compound	system	functional	remark	result
Ru(0001) with 1 ML of H in fcc sites	C atom (in C4HF6; bonded to 2 F and C) of reacted hexafluorobutadiene (turned into C4HF6 (with H from the slab, on Ru)), 0.99 nm⁻² coverage	PBEsol ΔSCF on r²SCAN+rVV10 geometries	not checked against measurements; other products may be lower	C 1s core-level shift (CLS) referenced to C with 2 F and one C as neighbors in the free C4F6 molecule, with the surface's pre-adsorption work function added -2.74 eV
bare Mo(110)	C atom (bonded to H, 2 C and Mg; one of 2 alike) of intact adsorbed MgCp2, coverage 0.89 per nm²	RPBE ΔSCF on r²SCAN+rVV10 geometries	not checked against measurements; partly dissociated, with a bond stretched by over 18%	core-level C 1s binding-energy shift (relative to C bonded to H, 2 C and Mg in gaseous MgCp2, after adding the adsorbate-free surface's work function) -1.23 eV